1. hydroxylated monoclinic HfO2(001), with 7.6 bridging OH per nm², surface O atom (bonded to H and 2 Hf, and to Hf of the adsorbate; 0.1 Å above the adsorbate-free surface's top heavy atom) beside intact adsorbed HfCl4, coverage 0.95 per nm²: HSE06 ΔSCF on r²SCAN+rVV10 geometries (remark: its lab check passed, but had no case like this; partly dissociated, with a bond stretched by over 18%) BE(O 1s) relative to E_vac of the surface prior to adsorption (single-line experimental calibration) 537.30 eV, O 1s BE shift from the substrate signal 1.99 eV